Calculated properties

Compound  Space group  Method  Result
trigonal Mg₇In₂  P-31m  DFT-r2SCAN  interband ε2 (0.5 eV) 178; interband ε2 (0.75 eV) 84; interband ε2 (1 eV) 49; interband ε2 (1.25 eV) 36; interband ε2 (1.5 eV) 27; interband ε2 (2 eV) 13
tetragonal Ni₅Zn₂Sn  I4/mmm  DFT-r2SCAN  interband ε2 (3 eV) 8.1; interband ε2 (5 eV) 8.5
ZrNi5Si2  Immm  DFT-r2SCAN  interband ε2 (0.5 eV) 82; interband ε2 (0.75 eV) 55; interband ε2 (1 eV) 36; interband ε2 (1.25 eV) 33; interband ε2 (1.5 eV) 28; interband ε2 (2 eV) 22
tetragonal MgIrAl₅  P4/mmm  DFT-r2SCAN  interband ε2 (3 eV) 12; interband ε2 (5 eV) 7.8
monoclinic Sr₂Au₂Zn₃  C2/m  DFT-r2SCAN  interband ε2 (0.5 eV) 54; interband ε2 (0.75 eV) 51; interband ε2 (1 eV) 42; interband ε2 (1.25 eV) 31; interband ε2 (1.5 eV) 20; interband ε2 (2 eV) 14
BaCu2Zn2  C2/c  DFT-r2SCAN  interband ε2 (0.5 eV) 89; interband ε2 (0.75 eV) 52; interband ε2 (1 eV) 31; interband ε2 (1.25 eV) 23; interband ε2 (1.5 eV) 20; interband ε2 (2 eV) 12
hexagonal Ti₅Sn₃N  P6₃/mcm  DFT-r2SCAN  interband ε2 (0.5 eV) 49; interband ε2 (0.75 eV) 29; interband ε2 (1 eV) 30; interband ε2 (1.25 eV) 29; interband ε2 (1.5 eV) 22; interband ε2 (2 eV) 18
monoclinic RhGe₂  C2/m  DFT-r2SCAN  interband ε2 (3 eV) 18; interband ε2 (5 eV) 15
rhombohedral Ba₂Pd₂Au₁₅  R-3m  DFT-r2SCAN  interband ε2 (0.5 eV) 75; interband ε2 (0.75 eV) 37; interband ε2 (1 eV) 21; interband ε2 (1.25 eV) 20; interband ε2 (1.5 eV) 18; interband ε2 (2 eV) 15
tetragonal Pd₄Cu₃Ga  I4/mmm  DFT-r2SCAN  interband ε2 (3 eV) 10; interband ε2 (5 eV) 5.4
LaHf4Se8  R-3m  r2SCAN+rVV10  interband ε2 (0.5 eV) 15; interband ε2 (0.75 eV) 4.3; interband ε2 (1 eV) 1.2; interband ε2 (1.25 eV) 0.55; interband ε2 (1.5 eV) 0.38; interband ε2 (2 eV) 1.7
monoclinic Cs₃PtP₂  C2/c  r2SCAN+rVV10  interband ε2 (0.5 eV) 3.1; interband ε2 (0.75 eV) 0.64; interband ε2 (1 eV) 0.82; interband ε2 (1.25 eV) 1.7; interband ε2 (1.5 eV) 4.0; interband ε2 (2 eV) 6.1
rhombohedral Ba₂Au₁₇  R-3m  DFT-r2SCAN  interband ε2 (3 eV) 8.9; interband ε2 (5 eV) 5.2
FeCoGaAl  Pmmm  DFT-r2SCAN  interband ε2 (3 eV) 12; interband ε2 (5 eV) 9.2
monoclinic SrAuIn₂  P2₁/m  DFT-r2SCAN  interband ε2 (0.5 eV) 47; interband ε2 (0.75 eV) 34; interband ε2 (1 eV) 29; interband ε2 (1.25 eV) 32; interband ε2 (1.5 eV) 26; interband ε2 (2 eV) 24
cubic YAu₄Bi  F-43m  DFT-r2SCAN  interband ε2 (0.5 eV) 67; interband ε2 (0.75 eV) 57; interband ε2 (1 eV) 35; interband ε2 (1.25 eV) 39; interband ε2 (1.5 eV) 41; interband ε2 (2 eV) 33
tetragonal Ca₄AgAu₃  I4/mmm  DFT-r2SCAN  interband ε2 (3 eV) 4.4; interband ε2 (5 eV) 5.4
Sr2Ag4ZnGa3  P-4m2  DFT-r2SCAN  interband ε2 (0.5 eV) 75; interband ε2 (0.75 eV) 44; interband ε2 (1 eV) 34; interband ε2 (1.25 eV) 25; interband ε2 (1.5 eV) 22; interband ε2 (2 eV) 12
tetragonal BaNiCuSb₂  I-4m2  DFT-r2SCAN  interband ε2 (0.5 eV) 18; interband ε2 (0.75 eV) 22; interband ε2 (1 eV) 31; interband ε2 (1.25 eV) 26; interband ε2 (1.5 eV) 17; interband ε2 (2 eV) 9.5
rhombohedral Sr₇Al₁₀  R-3m  DFT-r2SCAN  interband ε2 (0.5 eV) 51; interband ε2 (0.75 eV) 40; interband ε2 (1 eV) 36; interband ε2 (1.25 eV) 27; interband ε2 (1.5 eV) 21; interband ε2 (2 eV) 20
orthorhombic Ti₄Ni₂As₃  Amm2  DFT-r2SCAN  interband ε2 (0.5 eV) 66; interband ε2 (0.75 eV) 40; interband ε2 (1 eV) 40; interband ε2 (1.25 eV) 36; interband ε2 (1.5 eV) 26; interband ε2 (2 eV) 18
Sr2PdAuAl4  Amm2  DFT-r2SCAN  interband ε2 (3 eV) 10; interband ε2 (5 eV) 4.4
rhombohedral La₃N₂  R-3m  r2SCAN+rVV10  interband ε2 (3 eV) 7.3; interband ε2 (5 eV) 6.1
Sc3Cu8Zn  R3m  DFT-r2SCAN  interband ε2 (3 eV) 12; interband ε2 (5 eV) 7.7